Calculations on ordered Sr1.5Ca0.5PtCuAl4 [Cm] with r2SCAN meta-GGA yield a mean bond length at the Sr site for 15-fold coordination of 3.468 Å and a mean bond length at the Ca site for 15-fold coordination of 3.453 Å.

With r2SCAN meta-GGA, we obtain for ordered Sr1.5Ca0.5PdNiAs4 [Cm] a mean bond length at the Sr site for 15-fold coordination of 3.345 Å and a mean bond length at the Ca site for 15-fold coordination of 3.362 Å.

Calculations on SrCa3Pd2Ni2As8 [Cm] with r2SCAN meta-GGA yield a mean bond length at the Sr site for 15-fold coordination of 3.302 Å and a mean bond length at the Ca site for 15-fold coordination of 3.316 Å.